First-principles data

When one He atom in a-Ta3N5 (at one cell's bottleneck, in a ring of 4 Ta and 4 N atoms, centred 1.66 Å from the nearest atom of the undisturbed glass, closest contact He to N 1.94 Å) is calculated with r2SCAN+rVV10 (remark: not checked against measurements; a learned potential made the glass; counted from a lower form of the glass), the overall diffusion barrier along the optimal minimum-energy path (MEP) through the glass, referenced to the lowest-energy site is 1.64 eV.